Calculated properties

Crystal & Symmetry & Theory & Result \\
\hline
tetragonal In$_{4}$NSb$_{3}$ & I-42m & r2SCAN meta-GGA & atomic volume 28.9 Å³ per atom \\
tetragonal Tl$_{2}$MnSiSe$_{4}$ & I-42m & r2SCAN+rVV10 & maximum site-projected spin moment 4.433 Bohr magnetons \\
Sn2Pb5Si & Pmm2 & r2SCAN meta-GGA & atomic volume 37.2 Å³ per atom \\
cubic Ba$_{2}$LaCoO$_{6}$ & Fm-3m & DFT (PBEsol) & heat of formation -2.36 eV atom⁻¹ \\